{"compound": "ScGa2AlO6", "space_group": "R3, #146", "method": "PBE", "remark": "doubtful: it includes the strain energy of another functional's geometry", "ΔH_mix relative to Ga3AlO6 (R3) and Sc3AlO6 (R3) [meV/atom]": 9.924}